Simulation summary

Formula	Symmetry	Case	Method	Remark	Result
cubic lithium zinc antimonide	-	-	DFT (LDA)	-	volume 20.0 Å³ per atom
Nb$_3$C$_2$	P$\bar{3}$m1	-	DFT-HSE06	-	density of states within about 0.2 eV of the Fermi level 0.369 states/eV per atom
CuBOSe	Cc	at a pressure of 6 GPa	DFT-PBEsol	without LO-TO splitting	highest zone-center phonon frequency 1139 cm⁻¹
BaLa$_3$Zn$_2$	P4mm	-	DFT-PBEsol	-	volume 30.9 Å³ per atom
Ba$_2$TiSnO$_6$	Amm2	-	DFT-PBEsol	-	formation energy -2.80 eV per atom
CsNaC$_2$	Pmmn	-	DFT-r2SCAN	-	mean electronic relative permittivity 2.905; long-wavelength refractive index (mean over directions) 1.704
NaZrAsO$_5$	C2/c	-	DFT-PBEsol	-	lowest optical phonon at the zone centre (negative if imaginary) 52.97 cm⁻¹; mean electronic relative permittivity 3.642; long-wavelength refractive index (mean over directions) 1.908
MgHg2Zn2Te5	R3m	-	PET-MAD-S 1.6 (machine-learned potential)	without LO-TO splitting	highest zone-center phonon frequency 281 cm⁻¹